Computed values

Formula & Space group & Method & Electrons per atom (filled shells, Co 3d) & Band centre from the Fermi level (filled shells, Co 3d) [eV] & Electrons per atom (filled shells, Ge 4s) & Band centre from the Fermi level (filled shells, Ge 4s) [eV] & Electrons per atom (filled shells, Ge 4p) & Band centre from the Fermi level (filled shells, Ge 4p) [eV] \\
\hline
SrCoGe & P4/nmm & r²SCAN+rVV10 & 7.9 & -2.12 & 1.6 & -8.71 & 3.5 & -2.72 \\